First-principles data

Q: What does transition-state theory on rev-vdW-DF2//r²SCAN+rVV10 (no better than guessing on published processes) give for the initial uptake of MoO2Cl2 after the inhibitor (dimethylamino)trimethylsilane (100 Pa; a layer with a one-molecule gap in each cell wherever it stays) on bare Pt(111) vs. a-HfO2 (6.7 OH/nm²) (precursor partial pressure 10 Pa) (remark: this method missed its lab check on sticking probabilities; first steps on ideal surfaces, not a film's selectivity; one patch of a glass that a learned potential made; the limits are for a further step that takes 1 s or no time; this approach missed its lab check on selectivity; uptake on Pt(111) may be too high)?
A: The lower limit of log10 of the uptake rate on Pt(111) over that on HfO2 (250 °C) is -0.7 and the upper limit of log10 of the uptake rate on Pt(111) over that on HfO2 (250 °C) is 0.6.